First-principles data

| crystal | space group | system | method | remark | density of electronic states g(E) within roughly 0.2 eV on either side of the Fermi level [states/eV per atom] |
|---|---|---|---|---|---|
| hcp gold (0001) surface | P6_3/mmc, #194 | 9.6 Å film | PBE | doubtful | 0.301 |
| ScNbPS2 | R3m, #160 | two-dimensional crystal, 1 layer | PBE | - | 0.431 |